First-principles data

When the (11-20) CdZn3Se2Te2 surface in P3m1, No. 156 (film 10.5 angstroms in thickness) is calculated with rMS-RPBEl, the EA is 3.6 eV.
When the (100) KNa2P surface in Pmmn, No. 59 (film 14.7 angstroms in thickness) is calculated with HSE12, the EA is 2.7 eV.